With transition-state theory on HSE06-D3(BJ)//r2SCAN+rVV10, we obtain for tricarbonyl(1,3-cyclohexadiene)ruthenium adsorbed on a full inhibitor layer of bis(dimethylamino)dimethylsilane (bound by SiMe2(NMe2)2 + H* → SiC4H12N* + C2H7N; 0.7 per nm²) on methyl-terminated amorphous SiO2 with residual OH (2.8 Si-CH3 and 1.4 OH per nm²), a model of SiOCH (1.45 nm² periodic slab model) (remark: not checked against measurements; one patch of a glass that a learned potential made; the slab may have a lower form; with estimated vibrations) a log10 of the rate constant of molecular desorption in s⁻¹ (150 °C) of 11.1 and a log10 of the rate constant of molecular desorption in s⁻¹ (250 °C) of 12.4.

Calculations on tetrakis(tert-butoxo)hafnium adsorbed on a full inhibitor layer of pyridine (bound by pyridine → C5H4N* + ½ H2; 4.7 per nm²) on bare W(110) surface (1.48 nm² periodic slab model) with transition-state theory on rev-vdW-DF2//r2SCAN+rVV10 (remark: not checked against measurements; with estimated vibrations) yield a log10 of the rate constant of molecular desorption in s⁻¹ (150 °C) of 12.8.